Calculated properties

Formula  System  Functional  Remark  Result
H-terminated Ge(001)-(2×1) except at the reaction site  reaction GeH3SiH3(g) → GeH2SiH3* + H* (dissociative adsorption) at the two atoms of one dimer (bare Ge and bare Ge), 2.56 nm² cell  r2SCAN+rVV10  not checked against measurements  adsorption energy prior to reaction, negative for binding -0.54 eV; reaction energy from separated reactants to product -2.00 eV
α-cristobalite SiO2(101) with 4.9 single silanols per nm²  reaction O-Al(OH)(OiPr)* + H2O → O-Al(OH)2* + iPrOH (co-reactant's ligand exchange; following O-H* + AlMe2(OiPr) → O-AlMe(OiPr)* + CH4 and then O-AlMe(OiPr)* + H2O → O-Al(OH)(OiPr)* + CH4; the grafted Al is bonded to one O and one OH of the surface), 1.63 nm² cell  RPBE//r2SCAN+rVV10  not checked against measurements  adsorption energy prior to reaction (negative values indicate binding) -0.60 eV; ΔE_rxn (separated reactants → separated products) -0.19 eV; reaction energy from isolated reactants to adsorbed products (before desorption) -0.52 eV; desorption energy of the gas-phase product 0.33 eV
fluorine-passivated α-Al2O3(0001) with 10.2 fluorine atoms per nm²  ligand transfer F* + CCl4 → Cl* + CFCl3, which hands Cl to a top Al atom (originally bonded to 2 O and 2 F), 1.37 nm² cell  rev-vdW-DF2//r2SCAN+rVV10  not checked against measurements; the starting site has a lower form  pre-reaction adsorption energy, negative for a bound state -0.28 eV; ΔE_rxn (separated reactants → separated products) 0.04 eV; reaction energy from the separated reactants to the adsorbed products, before desorption -0.20 eV; product desorption energy 0.24 eV
otherwise hydrogen-terminated Si(001)-2×1 surface  reaction Si(SiH3)4(g) → Si(SiH3)3* + SiH3* (dissociative adsorption) at the two atoms of one dimer (bare Si and bare Si), 2.36 nm² cell  rev-vdW-DF2//r2SCAN+rVV10  not checked against measurements  adsorption energy prior to reaction (negative values indicate binding) -0.65 eV; reaction energy ΔE (separated reactants → product) -2.75 eV
β-Si3N4(0001) surface with 6.0 NH2/nm² and 6.0 NH/nm²  reaction N-H* + Al2Me6 → N-Al2Me5* + CH4 (first ligand exchange), 1.50 nm² cell  RPBE//r2SCAN+rVV10  not checked against measurements; a bond of the adsorbed molecule has already changed  adsorption energy prior to reaction (negative values indicate binding) 0.01 eV